First-principles data

Formula & System & Method & Result \\
\hline
C-type yttrium oxide & Ge(Y)-Hf(Y) complex, charge -1, spin 1/2, on the Y site with 6 O at a mean 2.28 Å and the Y site with 6 O at a mean 2.28 Å, about C1 symmetry & PBEsol on HSE06 geometries & net spin on all the Ge atoms 0.49 electrons; net spin on all the Hf atoms 0.00 electrons; net spin on all the O atoms 0.31 electrons; net spin on all the Y atoms 0.20 electrons \\
diamond-cubic germanium & Sb(Ge)-V(Ge) complex, at the measured lattice, charge 0, spin 1/2, about Cs symmetry & r2SCAN on HSE06 geometries & net spin on all the Ge atoms 0.98 electrons; net spin on all the Sb atoms 0.01 electrons \\